Computed values

r2SCAN meta-GGA predicts that Rb6Cu3MnTa2Se4S8 (Fddd) has a computed band gap of 0.5 eV. r2SCAN+rVV10 predicts that La5RhTe4 (C2/m, #12) has a volume of 33 Å³/atom. r2SCAN meta-GGA predicts that AlAu2O2 (R-3m, #166) has a volume of 13 Å³/atom. r2SCAN meta-GGA predicts that the Al3La(10-10) surface (P63/mmc, #194) has a work function of 3.2 eV. HSE06 hybrid DFT predicts that Ba2CaO6Pd3 (Fmmm, #69) has a computed least direct gap of 3.11 eV. r2SCAN meta-GGA predicts that the ClLa4PS10Sc4(01-1) surface (P1, #1) has a surface energy of 0.7 J/m2. r2SCAN+rVV10 gives Bi3S4 (R-3m) a density of 6.84 g/cm³, an energy above competing phases of 113 meV/atom, a cohesive energy of 3.17 eV/atom and a states at Fermi level of 0.32 per eV per atom. r2SCAN+rVV10 predicts that AgNa (Fm-3m, #225) has a density of 4.15 g/cm³, a cohesive energy of 1.79 eV/atom and a states at Fermi level of 0.223 per eV per atom. r2SCAN meta-GGA gives AsB2BiO6 (P1, #1) a shear modulus of 21 GPa and a Young's modulus of 55 GPa. optB86b-vdW gives I2TeZr2 (R-3m, #166) a density of 6.72 g/cm³. r2SCAN+rVV10 predicts that NaSbN2 (I-42d) has a bulk modulus of 73 GPa. r2SCAN meta-GGA predicts that CaSb4TeY4 (P63mc, #186) has a net magnetic moment of 0.0 μB/atom. r2SCAN meta-GGA predicts that As2Ba3Ga4O14 (P321, #150) has a density of 5.30 g/cm³, an energy above competing phases of 98 meV/atom and a cohesive energy of 4.97 eV/atom. r2SCAN+rVV10 predicts that the BaLa2NO2(01-12) surface (P-3m1, #164) has a surface energy of 0.8 J/m2. r2SCANh predicts that K12PoS29Ti12 (P1, #1) has a volume of 25 Å³/atom. r2SCAN meta-GGA predicts that Ca10Al3Ti4Ta3Si10O50 (P-1) has a net magnetic moment of 0.0 μB/atom.